Simulation summary

We ran r²SCAN+rVV10 on atomic hydrogen (one atom) on free-standing pristine ML 1H-WS$_{2}$ (activated complex for permeation) (remark: bonds of the sheet break open) and found that its harmonic wavenumber of the guest with the sheet held still (highest mode) is 1524 cm-1, its harmonic wavenumber of the guest with the sheet held still (2nd highest mode) is 1024 cm-1 and its harmonic wavenumber of the guest with the sheet held still (3rd highest mode, negative if imaginary) is -468 cm-1.
We ran r²SCAN+rVV10 on one P atom on a free-standing hexagonal BN monolayer with one N atom and its three nearest neighbours removed and the 6 atoms at the pore edge replaced by O (atom at the site where it lands) (remark: within the noise) and found that its harmonic wavenumber of the guest with the sheet held still (highest mode) is 44 cm-1, its harmonic wavenumber of the guest with the sheet held still (2nd highest mode) is 36 cm-1 and its harmonic wavenumber of the guest with the sheet held still (3rd highest mode) is 20 cm-1.